monoclinic Lu4O35STa12 [#8] by r2SCANh => ΔEf -3.22 eV atom⁻¹
Ba16V7MoF48 [P-1] by r2SCAN+U (remark: the magnetic order is undecided) => net spin moment 0.01 Bohr magnetons per atom
trigonal MnP2Zn2 [#164] by r²SCAN => volume 16.8 Å^3/atom
tetragonal AsCo2GaTa2 [#122], (110) slab, ISPIN = 1 by r²SCAN => surface energy σ 2.69 J/m^2
hexagonal O4RbSc15 [#187] by r²SCAN => volume 19.9 Å^3/atom
trigonal C2KN4Sr2 [#156] by r2SCAN+rVV10 => net spin moment 0.00 Bohr magnetons per atom
monoclinic Ga2O7Si2 [#12] by r²SCAN => ΔEf -2.54 eV atom⁻¹
ReCl3 [R-3m] by r2SCAN+rVV10 => density 4.77 g/cm3, formation energy with respect to competing phases -75 meV/atom, atomization energy per atom 3.90 eV atom⁻¹ [measured: density = 4.81 g/cm³ (hexagonal), cohesive energy = 3.65 eV per atom (heats of formation)]
NaBa3TaO6 [R-3c] by r²SCAN => density 6.47 g/cm3, formation energy with respect to competing phases -69 meV/atom, atomization energy per atom 5.91 eV atom⁻¹
FeO [C2/c] by r2SCAN+U => density 5.80 g/cm3, formation energy with respect to competing phases 18 meV/atom [measured: FeO (wüstite, Fm-3m): density = 5.7 g/cm³]
trigonal Mo2O8Sn [#163] by r2SCAN+rVV10 => shear modulus of elasticity 18 GPa, Young's modulus (Y) 47 GPa
tetragonal Pt6SbSn [#99] by r²SCAN => calculated band-gap energy 0.00 eV
triclinic Cu2Se3Si [#1] by HSE06 => ΔEf -0.42 eV atom⁻¹
monoclinic Mn3O10Se3 [#12] by r²SCAN => density 4.20 g/cm3, formation energy with respect to competing phases 35 meV/atom, atomization energy per atom 4.25 eV atom⁻¹, total DOS at the Fermi energy 0.20 per eV per atom
LiAlSnSiN4 [I-4], interstitial H by r²SCAN (remark: may include the filling of a band) => binding energy of a single interstitial H atom -2.02 eV
tetragonal AlCo2SbTa2 [#122] by r2SCAN+rVV10 => net spin moment 0.00 Bohr magnetons per atom
TiSi6(BH4)4F24 [R3] by HSE06 => calculated band-gap energy 5.54 eV
monoclinic Lu17O42Pb2Ta5 [#5] by HSEsol => calculated band-gap energy 2.98 eV
hexagonal O9Rb2Si4 [#176] by r²SCAN => net spin moment 0.00 Bohr magnetons per atom
tetragonal BaGe2Sc2 [#139] by r2SCAN+rVV10 => volume 27.3 Å^3/atom
orthorhombic Ag2Cl8Sn2Sr [#34] by r2SCAN+rVV10 => minimum directional electron effective mass 0.76 m_0, electron effective mass in the heaviest direction 3.30 m_0, interband spacing to the next-higher band at the electron band edge 0.21 eV, minimum energy separation to the next conduction band for states near the CBM 0.03 eV, splitting between the spin-up and spin-down conduction band minima 0.00 eV, effective hole mass mh* along the direction of smallest mass 1.12 m_0
cubic BaKO6SnTa [#216] by r²SCAN => energy gain upon hole self-trapping 0.39 eV, position of the hole polaron level relative to the valence band edge 1.38 eV
PdF2 [I4/m] by r²SCAN => K0 44 GPa
KS6 [P1] by r2SCAN+rVV10 => shear modulus of elasticity 6 GPa, Young's modulus (Y) 15 GPa